rSCAN gives Ba3AsPS8 [No. 156] (remark: doubtful: it includes the strain energy of another functional's geometry) a mixing energy relative to Ba3P2S8 and Ba3As2S8 in the P-3m1 structure of 2.041 meV per atom.